Within r2SCAN+SOC, the point defect Cd_In (7-fold site) in Pt3In4 (R-3m, rhombohedral) (1 of 16 replaced) (remark: doubtful: it includes the strain energy of another functional's geometry) is found to have a substitution energy of 0.46 eV. Within r²SCAN, a neutral O vacancy in LaZrNO2 (Pnma) (40-atom cell, from the pure elements) is found to have an E_f of 6.75 eV. Within GGA-PBEsol, Ta3TiRh4Cu16 (P-43m, cubic) is found to have an E_f of -0.16 eV/atom. Within GGA-PBEsol, the point defect Ba_Sr in Sr2Au4AlSn3 (P-4m2, tetragonal) (1 of 6 replaced) is found to have a D(E) averaged from about 0.4 eV below to about 0.4 eV above E_F of 0.397 states/eV per atom. the (100) Sc2Ni2Si surface (Immm, orthorhombic) (5.8 Å thick layer) was studied in HSE06 (remark: doubtful: it includes the strain energy of another functional's geometry), where its surface energy per unit area equals 1.88 J/m^2. Within HSE12, the (100) BaFeRhAs2 surface (I-4m2, tetragonal) (6.0 Å thick layer) is found to have a D(E) averaged from about 0.2 eV below to about 0.2 eV above E_F of 0.162 states/eV per atom, a spin polarization near E_F of 39.07 % and a highest spin moment of any atom of 3.177 μB. The point defect Hg_Cd in chalcopyrite CdSiAs2 (I-42d, tetragonal) (1 of 10 replaced) was studied in r2SCAN+D3(BJ)-ATM, where its substitution energy equals 0.61 eV. the (001) MgLa2 surface (Cmcm, orthorhombic) (8.6 Å thick layer) was studied in vdW-DF (remark: doubtful: the cells may differ in a second way, such as a distortion that only some of them made, so their differences needn't come from the stated change), where its D(E) averaged from about 0.2 eV below to about 0.2 eV above E_F equals 1.573 states/eV per atom. BaSnNb2O8 (C2/m, monoclinic) was studied in r²SCAN, where its V/N equals 17.3 A^3/atom. Within HSE06, InGa4P5 (I-4m2, tetragonal) is found to have a computed energy band gap of 2.23 eV. InAl2As3 (Cc, monoclinic) was studied in PET-OMat-S (machine-learned potential), where its min. optical phonon freq. at Γ (imag. as negative) equals 51.15 cm-1. Within rMS-RPBEl, Sr4STe2Se (Cmmm, orthorhombic) is found to have a computed energy band gap of 2.26 eV.